Simulation summary

Sr3Mn2O8 (R-3m)
functional: r²SCAN
energy gain of noncollinear order over the lowest collinear state: 0.0 meV per magnetic atom
stabilisation energy of non-collinear magnetic order at fixed crystal structure: 0.0 meV per magnetic atom
energy gain of noncoplanar order over the lowest coplanar or collinear state: 0.0 meV per magnetic atom
E(trial's own order) − E(lowest order found, collinear or not): 0.0 meV per magnetic atom
resultant moment per magnetic site with spin orientations relaxed: 0.00 μB
magnetisation μ₀M with spins free to rotate: 0.00 T

CoCr5S8 (I-4m2)
functional: r²SCAN
energy gain of noncollinear order over the lowest collinear state: 0.0 meV per magnetic atom
stabilisation energy of non-collinear magnetic order at fixed crystal structure: 0.0 meV per magnetic atom
energy gain of noncoplanar order over the lowest coplanar or collinear state: 0.0 meV per magnetic atom
E(trial's own order) − E(lowest order found, collinear or not): 0.0 meV per magnetic atom
resultant moment per magnetic site with spin orientations relaxed: 2.17 μB
magnetisation μ₀M with spins free to rotate: 0.61 T

Mn3SiN4 (I-42m)
functional: r²SCAN
energy gain of noncollinear order over the lowest collinear state: 0.0 meV per magnetic atom
stabilisation energy of non-collinear magnetic order at fixed crystal structure: 0.0 meV per magnetic atom
energy gain of noncoplanar order over the lowest coplanar or collinear state: 0.0 meV per magnetic atom
E(trial's own order) − E(lowest order found, collinear or not): 0.0 meV per magnetic atom
resultant moment per magnetic site with spin orientations relaxed: 1.00 μB
magnetisation μ₀M with spins free to rotate: 0.40 T

NiMn2Cr2Se6 (R-3)
functional: r²SCAN
energy gain of noncollinear order over the lowest collinear state: 0.0 meV per magnetic atom
stabilisation energy of non-collinear magnetic order at fixed crystal structure: 0.0 meV per magnetic atom
energy gain of noncoplanar order over the lowest coplanar or collinear state: 0.0 meV per magnetic atom
E(trial's own order) − E(lowest order found, collinear or not): 0.0 meV per magnetic atom
resultant moment per magnetic site with spin orientations relaxed: 2.80 μB
magnetisation μ₀M with spins free to rotate: 0.76 T

MgMnFe4O8 (C2/m)
functional: r²SCAN+U
energy gain of noncollinear order over the lowest collinear state: 0.0 meV per magnetic atom
stabilisation energy of non-collinear magnetic order at fixed crystal structure: 0.0 meV per magnetic atom
energy gain of noncoplanar order over the lowest coplanar or collinear state: 0.0 meV per magnetic atom
E(trial's own order) − E(lowest order found, collinear or not): 0.0 meV per magnetic atom
resultant moment per magnetic site with spin orientations relaxed: 1.00 μB
magnetisation μ₀M with spins free to rotate: 0.39 T

rhombohedral perovskite LaCrO3
functional: r²SCAN+U
energy gain of noncollinear order over the lowest collinear state: 0.0 meV per magnetic atom
stabilisation energy of non-collinear magnetic order at fixed crystal structure: 0.0 meV per magnetic atom
energy gain of noncoplanar order over the lowest coplanar or collinear state: 0.0 meV per magnetic atom
E(trial's own order) − E(lowest order found, collinear or not): 0.0 meV per magnetic atom
resultant moment per magnetic site with spin orientations relaxed: 0.00 μB
magnetisation μ₀M with spins free to rotate: 0.00 T

Ba3HfRe2O9 (P4/mmm)
functional: r²SCAN
energy gain of noncollinear order over the lowest collinear state: 0.0 meV per magnetic atom
stabilisation energy of non-collinear magnetic order at fixed crystal structure: 0.0 meV per magnetic atom
energy gain of noncoplanar order over the lowest coplanar or collinear state: 0.0 meV per magnetic atom
E(trial's own order) − E(lowest order found, collinear or not): 0.0 meV per magnetic atom
resultant moment per magnetic site with spin orientations relaxed: 0.00 μB
magnetisation μ₀M with spins free to rotate: 0.00 T

Mn3Fe2WO9 (P6_3cm)
functional: r²SCAN
energy gain of noncollinear order over the lowest collinear state: 0.0 meV per magnetic atom
stabilisation energy of non-collinear magnetic order at fixed crystal structure: 0.0 meV per magnetic atom
energy gain of noncoplanar order over the lowest coplanar or collinear state: 0.0 meV per magnetic atom
E(trial's own order) − E(lowest order found, collinear or not): 0.0 meV per magnetic atom
resultant moment per magnetic site with spin orientations relaxed: 1.00 μB
magnetisation μ₀M with spins free to rotate: 0.36 T

MnFe2O4 (Imma)
functional: r²SCAN+U
energy gain of noncollinear order over the lowest collinear state: 0.0 meV per magnetic atom
stabilisation energy of non-collinear magnetic order at fixed crystal structure: 0.0 meV per magnetic atom
energy gain of noncoplanar order over the lowest coplanar or collinear state: 0.0 meV per magnetic atom
E(trial's own order) − E(lowest order found, collinear or not): 0.0 meV per magnetic atom
resultant moment per magnetic site with spin orientations relaxed: 1.67 μB
magnetisation μ₀M with spins free to rotate: 0.76 T